Within r2SCAN, an O atom (bonded to 2 Ga and 2 Zn; 3.97 Å from the defect) at interstitial H (charge +1; as a hydroxyl; nearest metals Ga at 2.4 Å, Zn at 2.5 Å, Ga at 2.6 Å, Zn at 3.1 Å and Zn at 3.1 Å) in amorphous Ga-Zn-O with Ga:Zn = 1:1 (remark: not checked against measurements; a learned potential made the glass; includes a lasting rearrangement of the glass; without the cell's charged background, about 0.2 eV higher per unit of positive charge; with the core hole its sign may differ) is found to have an initial-state O 1s binding energy relative to the average for oxygen in the defect-free film of 0.83 eV and an initial-state chemical shift of the O 1s XPS binding energy from the same atom's defect-free value of 0.12 eV.